| Formula | Space group | System | Method | Average volume per atom [Å³ per atom] |
|---|---|---|---|---|
| ordered Ta0.6Nb0.4C | No. 71 | +0.75% (010) biaxial strain | PET-OMat-S (machine-learned potential) | 11.4 |
| ordered MoS0.25Se1.5Te0.25 | No. 8 | - | rev-vdW-DF2 | 20.8 |